[r²SCAN] Zr2Fe3Zn (space group P63/mmc): net magnetic moment = 0.0 μB per atom